Calculated properties

formula	theory	remark	harmonic heat capacity (100 K) [J/(g K)]	harmonic heat capacity (150 K) [J/(g K)]	harmonic heat capacity (200 K) [J/(g K)]	harmonic heat capacity (250 K) [J/(g K)]	harmonic heat capacity (300 K) [J/(g K)]	harmonic heat capacity (400 K) [J/(g K)]
glassy Se-Te-Si-Sb (27 at.% Te, 22 at.% Si and 12 at.% Sb, balance Se)	r2SCAN+rVV10	a learned potential made the glass	0.192	0.227	0.247	0.260	0.268	0.277
glassy zirconium silicon yttrium oxide (Si/(Zr+Si+Y) = 0.29, Y/(Zr+Si+Y) = 0.24)	r2SCAN+rVV10	a learned potential made the glass	0.197	0.306	0.390	0.454	0.503	0.569